{"compound": "orthorhombic AgKF3", "space_group": "Pnma, orthorhombic", "method": "HSE06 hybrid DFT", "calculated VBM–CBM gap [eV]": 1.36}
{"compound": "cubic YLiRb2F6", "space_group": "Fm-3m, cubic", "method": "DD-RSH-CAM with spin-orbit coupling", "calculated VBM–CBM gap [eV]": 13.39}
{"compound": "monoclinic RuNd2NaO6", "space_group": "P21/c, monoclinic", "method": "HSE06 hybrid DFT", "remark": "4f levels left out", "calculated VBM–CBM gap [eV]": 2.77}
{"compound": "rhombohedral WZnMg2O6", "space_group": "R3, rhombohedral", "method": "HSE06 hybrid DFT", "calculated VBM–CBM gap [eV]": 4.51}
{"compound": "orthorhombic Hf2LuRbO6", "space_group": "Pmc21, orthorhombic", "method": "HSE06 hybrid DFT", "calculated VBM–CBM gap [eV]": 5.98}
{"compound": "hexagonal AlNi2Si", "space_group": "P63/mmc, hexagonal", "method": "r2SCAN meta-GGA", "calculated VBM–CBM gap [eV]": 0.00}
{"compound": "L21 PbMnRh2", "method": "r2SCAN+rVV10", "calculated VBM–CBM gap [eV]": 0.00}
{"compound": "tetragonal TiRa3S5", "space_group": "I4/mcm, tetragonal", "method": "HSE06 hybrid DFT", "calculated VBM–CBM gap [eV]": 2.44}
{"compound": "tetragonal AlGaPoTe4", "space_group": "I-4, tetragonal", "method": "DD-RSH-CAM with spin-orbit coupling", "calculated VBM–CBM gap [eV]": 1.52}
{"compound": "MgZn2BeTe4", "space_group": "I-4", "system": "start: r²SCAN", "method": "GW (G0W0@r2SCAN)", "calculated VBM–CBM gap [eV]": 3.31}
{"compound": "tetragonal Rb2TeO4", "space_group": "I-4, tetragonal", "method": "HSE06 hybrid DFT", "calculated VBM–CBM gap [eV]": 4.73}
{"compound": "monoclinic NiCs2O3", "space_group": "C2/c, monoclinic", "method": "r2SCAN+U", "calculated VBM–CBM gap [eV]": 0.84}